{"compound": "*SiH3N(C(CH3)(NCH3))(CH3) → *SiH2N(C(CH3)(NCH3))(CH3) + *H over Co(0001)", "method": "rev-vdW-DF2", "remark": "this method missed its lab check; it probably has a faster way to split; only an estimate, as no saddle converged; a reactant or product has no intact minimum", "energy of the transition state relative to the gas-phase reactant [eV]": -0.31}
{"compound": "surface step BH2OC(CF3)(CHC(CF3)(O))* → BHOC(CF3)(CHC(CF3)(O))* + H* on the Ir(211) surface", "method": "RPBE//rev-vdW-DF2", "remark": "the barrier may be far too high, as the path may not begin at the reactant's lowest pose", "energy of the transition state relative to the gas-phase reactant [eV]": -0.13}
{"compound": "the reaction Si2H6* → SiH3SiH2* + H* on Cu(111)", "method": "r2SCAN+rVV10//rev-vdW-DF2", "remark": "the same calculation in rev-vdW-DF2 missed its lab check; it probably has a faster way to split", "energy of the transition state relative to the gas-phase reactant [eV]": -1.42}
{"compound": "the reaction Ti(N(CH3)2)4* → Ti(CH3NCH2)(N(CH3)2)3* + H* on Al-terminated Al3Ti(110)", "method": "RPBE//rev-vdW-DF2", "remark": "the barrier may be too low, as DFT didn't follow the whole path", "energy of the transition state relative to the gas-phase reactant [eV]": 2.02}
{"compound": "the reaction H2* → 2 H* on Al-terminated θ-CuAl2(001) precovered with 9.6 Cl per nm²", "system": "1.46 nm² cell", "method": "optB88-vdW//rev-vdW-DF2", "remark": "the same calculation in rev-vdW-DF2 missed its lab check on clean surfaces' barriers; the layer has a lower arrangement that the search missed; the saddle has no imaginary mode on a rigid slab; the surface itself rearranges; may include a further rebuilding of the surface; DFT didn't follow the whole path", "energy of the transition state relative to the gas-phase reactant [eV]": 1.05}
{"compound": "MoOCl4(a) → MoOCl3(a) + Cl(a) on Si-terminated t-MoSi2(112) predosed to a coverage of 19.4 Mo atoms/nm²", "system": "cell cross-section 1.24 nm^2", "method": "RPBE//rev-vdW-DF2", "remark": "the saddle has no imaginary mode on a rigid slab; an earlier saddle may be higher; the top lies below the separated reactants or products", "energy of the transition state relative to the gas-phase reactant [eV]": -5.93}
{"compound": "decomposition of adsorbed SiH3OC(CH3)(CHC(CH3)(O)) to adsorbed SiH2OC(CH3)(CHC(CH3)(O)) and an adsorbed hydrogen atom on the silicon-terminated (011) surface of IrSi (indexed with b < a < c)", "method": "rev-vdW-DF2", "remark": "this method missed its lab check; the saddle has no imaginary mode on a rigid slab; it probably has a faster way to split; the saddle is mainly another motion than the bond's breaking", "energy of the transition state relative to the gas-phase reactant [eV]": -1.82}
{"compound": "reaction SiCl3I* → SiCl3* + I* on Ru/Si-terminated CsCl-type RuSi(110)", "method": "RPBE//rev-vdW-DF2", "energy of the transition state relative to the gas-phase reactant [eV]": 0.93}
{"compound": "NH3(ads) → NH2(ads) + H(ads) on Mo(110) at a Cl precoverage of 8.9 nm⁻²", "system": "cell cross-section 1.12 nm^2", "method": "RPBE//rev-vdW-DF2", "remark": "the barrier may be too high, as the path starts above the reactants' lowest state", "energy of the transition state relative to the gas-phase reactant [eV]": 1.81, "energy of the transition state less that on the clean surface, both relative to the gas [eV]": 1.55}
{"compound": "dissociation of adsorbed HCOOH into adsorbed CHOH and O on Ru(0001) at an EtCp precoverage of 1.3 nm⁻²", "system": "cell cross-section 1.59 nm^2", "method": "RPBE//rev-vdW-DF2", "remark": "any barrier to entering the layer is left out", "energy of the transition state relative to the gas-phase reactant [eV]": 0.90}
{"compound": "the reaction SiH4* → SiH3* + H* on Si-terminated ZrSi2(021) (axes c < a < b)", "method": "RPBE//rev-vdW-DF2", "remark": "DFT didn't follow the whole path", "energy of the transition state relative to the gas-phase reactant [eV]": 0.41}
{"compound": "reaction Al(Me-amd)(CH3)2* → Al(Me-amd)(CH3)* + CH3* on Ni(111)", "system": "Me-amd: N,N'-dimethylacetamidinate", "method": "RPBE//rev-vdW-DF2", "energy of the transition state relative to the gas-phase reactant [eV]": 0.59}